Simulation summary

V4InGa (C2/m) | r²SCAN | density of states within about 0.2 eV of the Fermi level 0.747 states/eV per atom
Ta4WN5 (P-6m2) | HISS | density of states within about 0.2 eV of the Fermi level 0.182 states/eV per atom
TiWGe2Si2 (C2) | GGA-PBEsol | density of states within about 0.2 eV of the Fermi level 0.408 states/eV per atom | shear modulus (Hill average) 108.3 GPa | Young's modulus (Hill average) 267.1 GPa | Drude plasma energy (mean over directions) 3.311 eV | resistivity times mean free path, ρλ (mean over directions) 18.97 10⁻¹⁶ Ω m² | Poisson's ratio (Hill average) 0.233
Zr2CuAs4 (P-4m2) | HSE06 | density of states within about 0.2 eV of the Fermi level 0.163 states/eV per atom | shear modulus (Hill average) 64.09 GPa | Young's modulus (Hill average) 161.7 GPa | elastic constant C11 214.5 GPa | elastic constant C12 90.43 GPa | elastic constant C13 75.42 GPa
MgLaPd2Si (I-4m2) | MS2 | density of states within about 0.2 eV of the Fermi level 0.614 states/eV per atom
InSb2 (P-3m1) | HSE06 | density of states within about 0.2 eV of the Fermi level 0.506 states/eV per atom | mean Fermi velocity 10.58 10⁵ m/s
ZrCu2In (Pmmm) | HISS | density of states within about 0.2 eV of the Fermi level 0.474 states/eV per atom | mean Fermi velocity 5.913 10⁵ m/s
TaPt8 (I4/mmm) | GGA-PBEsol | density of states within about 0.2 eV of the Fermi level 0.855 states/eV per atom
BaTiSe3 (P4mm) | WC | density of states within about 0.2 eV of the Fermi level 0.253 states/eV per atom
W4RhAl5 (P4/m) | WC | density of states within about 0.2 eV of the Fermi level 0.597 states/eV per atom
Mg2ZrZn6 (P6/mmm) | r²SCAN | density of states within about 0.2 eV of the Fermi level 0.428 states/eV per atom
4H-Ag (P63/mmc), +2.4% uniaxial strain along [11-20], other dimensions held | r²SCAN | density of states within about 0.2 eV of the Fermi level 0.269 states/eV per atom | mean Fermi velocity 14.12 10⁵ m/s | energy relative to the unstrained cell 4.390 meV/atom | uniaxial stress, positive in tension 3.189 GPa
TaMo2 (P4/mmm) | GGA-PBEsol | density of states within about 0.2 eV of the Fermi level 0.469 states/eV per atom | shear modulus (Hill average) 107.9 GPa | Young's modulus (Hill average) 284.2 GPa | elastic constant C11 446.9 GPa | elastic constant C12 163.3 GPa | elastic constant C13 165.3 GPa
La2CuSi (Pmmm) | MS-B86bl | density of states within about 0.2 eV of the Fermi level 0.713 states/eV per atom
Zr2Te (P6_3/mmc), in the Zr2Se lattice | optPBE-vdW | density of states within about 0.2 eV of the Fermi level 0.419 states/eV per atom
La4RuCu (Cmmm) | GGA-PBEsol | density of states within about 0.2 eV of the Fermi level 1.178 states/eV per atom | Drude plasma energy (mean over directions) 2.931 eV | resistivity times mean free path, ρλ (mean over directions) 17.01 10⁻¹⁶ Ω m²
Cr2FeAl (Pmmm), +2.4% biaxial strain parallel to (001) | SCAN+rVV10 (remark: doubtful) | density of states within about 0.2 eV of the Fermi level 0.482 states/eV per atom | mean Fermi velocity 2.983 10⁵ m/s | spin polarisation near the Fermi level -57.39 % | largest spin moment on one atom 2.827 μB | energy relative to the unstrained cell 5.406 meV/atom | mean in-plane stress, positive in tension 1.756 GPa
Y2LiSb4 (P-4m2), in the Y2ZnSb4 lattice | HSE06 | density of states within about 0.2 eV of the Fermi level 0.329 states/eV per atom
Ag4Al3 (Immm), +2% biaxial strain parallel to (001), zero out-of-plane strain | r²SCAN | density of states within about 0.2 eV of the Fermi level 0.262 states/eV per atom | energy relative to the unstrained cell 8.422 meV/atom | mean in-plane stress, positive in tension 3.915 GPa
Y3GaSe2 (Immm), +2% biaxial strain parallel to (001), zero out-of-plane strain | r²SCAN | density of states within about 0.2 eV of the Fermi level 0.222 states/eV per atom | energy relative to the unstrained cell 10.00 meV/atom | mean in-plane stress, positive in tension 3.080 GPa
Hf2W2N3 (Imm2) | r²SCAN | density of states within about 0.2 eV of the Fermi level 0.483 states/eV per atom
SrHfCu4Al2 (P-6m2) | r²SCAN+SOC | density of states within about 0.2 eV of the Fermi level 0.465 states/eV per atom
Hf3CO2 (Immm), +2% biaxial strain parallel to (001) | r²SCAN | density of states within about 0.2 eV of the Fermi level 0.312 states/eV per atom | energy relative to the unstrained cell 10.14 meV/atom | mean in-plane stress, positive in tension 6.276 GPa
Ca2PdNiZn (Imm2), under 20 GPa | GGA-PBEsol | density of states within about 0.2 eV of the Fermi level 0.442 states/eV per atom
MnAlPb (I4mm) | LDA (remark: doubtful: it relaxed to a cell whose proportions differ from the given one's by over 8%) | density of states within about 0.2 eV of the Fermi level 0.549 states/eV per atom | mean Fermi velocity 5.486 10⁵ m/s | spin polarisation near the Fermi level -24.00 % | largest spin moment on one atom 3.447 μB
NbRh4Al5 (P4/mmm) | LDA | density of states within about 0.2 eV of the Fermi level 0.301 states/eV per atom
Cu2SnGeTe4 (I-42m) | r²SCAN | density of states within about 0.2 eV of the Fermi level 0.257 states/eV per atom
InBSb2 (P-4m2), +1.6% [001] uniaxial strain, lateral dimensions fixed | LDA | density of states within about 0.2 eV of the Fermi level 0.125 states/eV per atom | energy relative to the unstrained cell 2.020 meV/atom | uniaxial stress, positive in tension 1.794 GPa
half-Heusler MnCoTe, +3% [111] uniaxial strain, lateral dimensions fixed | GGA-PBEsol | density of states within about 0.2 eV of the Fermi level 0.442 states/eV per atom | mean Fermi velocity 4.361 10⁵ m/s | spin polarisation near the Fermi level 99.98 % | largest spin moment on one atom 3.499 μB | energy relative to the unstrained cell 8.874 meV/atom | uniaxial stress, positive in tension 5.676 GPa
BaSrGa2Sn2 (P4mm), in the BaSrGa2Al2 lattice | GGA-PBEsol | density of states within about 0.2 eV of the Fermi level 0.681 states/eV per atom | Drude plasma energy (mean over directions) 4.211 eV | Drude plasma energy (in the basal plane) 4.902 eV | Drude plasma energy (along c) 2.266 eV | resistivity times mean free path, ρλ (mean over directions) 16.17 10⁻¹⁶ Ω m² | resistivity times mean free path, ρλ (in the basal plane) 12.73 10⁻¹⁶ Ω m²
SrYAl4 (F-43m), +1% biaxial strain in the (110) plane | HSE06 | density of states within about 0.2 eV of the Fermi level 0.464 states/eV per atom | energy relative to the unstrained cell 1.967 meV/atom | mean in-plane stress, positive in tension 1.439 GPa
Pb3Ge5 (Amm2), +2.25% biaxial strain in the (010) plane, other dimensions held | r²SCAN | density of states within about 0.2 eV of the Fermi level 0.205 states/eV per atom | energy relative to the unstrained cell 9.584 meV/atom | mean in-plane stress, positive in tension 2.114 GPa